orthorhombic antipolar Hf0.5Zr0.5O2 (space group No. 61, Pbca) containing beryllium on 3.12% of its cation sites and charge-balancing oxygen vacancies on 1.56% of its O sites (polar-phase (001) in-plane lattice, ε∥ = -2%, this phase in its lowest-energy epitaxial orientation, single quasirandom Zr16Hf15BeO63 supercell) was studied in r2SCAN+rVV10 (remark: not checked against measurements), where its shortest edge of the pseudocubic cell equals 4.937 Å, its middle edge of the pseudocubic cell equals 5.139 Å and its longest edge of the pseudocubic cell equals 5.253 Å.

Within r2SCAN+rVV10, the nonpolar Pbcn phase of HfO2 with 3.12% cation-site Y and 1.56% anion-site H substitution (σ = 0, single SQS configuration, Hf31YO63H) (remark: not checked against measurements) is found to have a shortest edge of the pseudocubic cell of 4.922 Å, a middle edge of the pseudocubic cell of 5.204 Å and a longest edge of the pseudocubic cell of 5.698 Å.

antipolar orthorhombic (Pbca) Hf0.5Zr0.5O2 with Ba on 6.25% of the cation sites and compensating vacancies on 3.12% of the O sites (clamped to the polar phase's (111) plane at -2% biaxial strain, in its own lowest orientation, one quasi-random Hf15Zr15Ba2O62 cell) was studied in r2SCAN+rVV10 (remark: not checked against measurements), where its shortest edge of the pseudocubic cell equals 4.979 Å, its middle edge of the pseudocubic cell equals 5.103 Å and its longest edge of the pseudocubic cell equals 5.259 Å.

Within LDA, orthorhombic antipolar Hf0.25Zr0.75O2 (space group No. 61, Pbca) containing gallium on 12.5% of its cation sites and charge-balancing oxygen vacancies on 3.12% of its O sites (σ = 0, single SQS configuration, Zr21Hf7Ga4O62) (remark: not checked against measurements) is found to have a shortest edge of the pseudocubic cell of 4.985 Å, a middle edge of the pseudocubic cell of 5.014 Å and a longest edge of the pseudocubic cell of 5.139 Å.

Within HSE06, t-ZrO2 (space group P42/nmc) with 3.12% of the anion sites occupied by Se (σ = 0, Zr32O62Se2 supercell) (remark: not checked against measurements; the tetragonal cell is distorted, and is tetragonal only on average) is found to have a shortest edge of the pseudocubic cell of 5.145 Å, a middle edge of the pseudocubic cell of 5.153 Å and a longest edge of the pseudocubic cell of 5.324 Å.

magnesium and niobium co-doped HfO2, monoclinic P21/c polymorph, 6.25% and 12.5% of cation sites respectively (σ = 0, single SQS configuration, Hf26Nb4Mg2O64) was studied in LDA (remark: not checked against measurements), where its shortest edge of the pseudocubic cell equals 5.022 Å, its middle edge of the pseudocubic cell equals 5.120 Å and its longest edge of the pseudocubic cell equals 5.193 Å.

Within LDA, HfO2 in the tetragonal P42/nmc structure with Ho replacing 12.5% of the cations, charge-balanced by vacancies on 3.12% of the O sites (σ = 0, single SQS configuration, Hf28Ho4O62) (remark: not checked against measurements; the tetragonal cell is distorted, and is tetragonal only on average) is found to have a shortest edge of the pseudocubic cell of 5.053 Å, a middle edge of the pseudocubic cell of 5.055 Å and a longest edge of the pseudocubic cell of 5.070 Å.

Within PBEsol, orthorhombic antipolar ZrO2 (space group No. 61, Pbca) containing aluminum on 12.5% of its cation sites and charge-balancing oxygen vacancies on 3.12% of its O sites (polar-phase (001) in-plane lattice, ε∥ = +2%, this phase in its lowest-energy epitaxial orientation, single quasirandom Zr28Al4O62 supercell) (remark: not checked against measurements) is found to have a shortest edge of the pseudocubic cell of 4.922 Å, a middle edge of the pseudocubic cell of 5.120 Å and a longest edge of the pseudocubic cell of 5.329 Å.

Lu-doped polar orthorhombic ZrO2 (Pca2₁) with Lu on 6.25% of cation sites and charge-compensating vacancies on 1.56% of O sites (polar-phase (001) in-plane lattice, ε∥ = -2%, this phase in its lowest-energy epitaxial orientation, single quasirandom Zr30Lu2O63 supercell) was studied in r2SCAN+rVV10 (remark: not checked against measurements), where its shortest edge of the pseudocubic cell equals 4.970 Å, its middle edge of the pseudocubic cell equals 5.169 Å and its longest edge of the pseudocubic cell equals 5.298 Å.

scandium- and fluorine-doped tetragonal Hf0.5Zr0.5O2 (space group P42/nmc) with Sc on 3.12% of the cation sites and F on 1.56% of the anion sites (σ = 0, single SQS configuration, Zr16Hf15ScO63F) was studied in LDA (remark: not checked against measurements), where its shortest edge of the pseudocubic cell equals 5.018 Å, its middle edge of the pseudocubic cell equals 5.018 Å and its longest edge of the pseudocubic cell equals 5.106 Å.